DFT results

At the r2SCAN+rVV10 level, Co$_2$O$_2$(SO$_4$)·3H$_2$O (space group P1) (spin polarisation off) shows a formation enthalpy of -1.2 eV/atom.

According to r2SCAN+rVV10, AgTaCl6 (space group R-3) has a formation enthalpy of -1.4 eV/atom.

At the r²SCAN level, EuNbB4 (space group Cmmm) shows a formation enthalpy of -0.5 eV/atom.

At the PBE level, tetragonal Al2Ru2PrB (space group #123) shows a formation enthalpy of -0.6 eV/atom.